Computed values

At the r²SCAN ΔSCF on r²SCAN+rVV10 geometries level, a C atom (in C7H13HfN2; bonded to H, 2 C and Hf; one of 5 alike) of the adsorbed product of the step O-Hf(C5H5)(NMe2)2* + NH3 → O-Hf(C5H5)(NH2)(NMe2)* + HNMe2 (earlier: HfCp(NMe2)3 binds at O-H and loses NMe2 as HNMe2) on α-cristobalite SiO<sub>2</sub> (101) with silanol number α<sub>OH</sub> = 4.9 nm⁻² (single silanols) (at a coverage of 0.61/nm²) (remark: its lab check passed, but had no case like this; the product may have lower forms) shows a C 1s BE (vs. E<sub>vac</sub> of the adsorbate-free surface, one-point calibration to experiment) of 290.53 eV.